Within HSE06+D3(BJ), S_Se^0 (site 3 of 3) in ZrPtSSe3 (#6) (24-atom cell) is found to have a calculated widest band gap in the vicinity of the Fermi level of 0.866 eV and a calculated electronic gap between occupied and empty levels of 0.866 eV.
Within r2SCAN, the (10-10) face of Zr2VFe3 (#194) (13.0 Å film) (remark: doubtful) is found to have a surface energy σ of 2.25 J/m².
Pt substituting for Ge (site 2 of 3) in IrGe4 (P3121) (1 in 24) was studied in r2SCAN, where its lattice constant a equals 6.250 Å, its c lattice constant equals 7.833 Å, its ⟨d_NN⟩ (dopant site, 4-fold coordination) equals 2.502 Å and its relative change in mean atomic volume equals 0.891 %.
Within PBEsol, the (001) surface of Cu4MnTe4 (I-42m) (17.7 Å film) is found to have a magnetic moment per atom of 0.35 μB/atom.
Within PBEsol, the (100) face of zinc tantalate (#136) (7.1 Å film) is found to have a surface energy σ of 1.04 J/m².
A neutral B-on-Si antisite in Ni6BSi2 (P31m) (27-atom cell, from the pure elements) was studied in HSE06 (remark: doubtful: it includes the strain energy of another functional's geometry), where its formation energy E_f equals 1.75 eV.
HgZn5S3Se3 (#25) was studied in LDA, where its calculated widest band gap in the vicinity of the Fermi level equals 0.929 eV and its calculated electronic gap between occupied and empty levels equals 0.929 eV.
P_Se (site 2 of 6) in HfZrTaSe6 (#156) (1 in 24) was studied in r2SCAN, where its DOS within ~0.4 eV of E_F equals 0.293 states/eV per atom.
The (100) surface of ScAlGe (P4/nmm) (11.6 Å film) was studied in r2SCAN, where its average nearest-neighbor distance ⟨d_NN⟩ equals 2.658 Å, its slab thickness between the outermost nuclei equals 10.04 Å and its shortest interatomic distance d_min equals 2.557 Å.
Ge_Pb^0 in PbGe2Br6 (#166) (36-atom cell, from the pure elements) was studied in vdW-DF-C09 (remark: doubtful: it includes the strain energy of another functional's geometry), where its formation energy E_f equals 0.94 eV.
Within PBEsol, Ti3V2Al (#65) (remark: doubtful: the cell and its end members may not have kept one structure) is found to have an enthalpy of mixing ΔH_mix from the Cmmm end members V5Al and Ti5Al of 57.14 meV atom⁻¹.
The (10-11) face of Ta2Nb5Co6 (#166) (12.6 Å film) was studied in r2SCAN, where its E_vac − E_F equals 4.24 eV.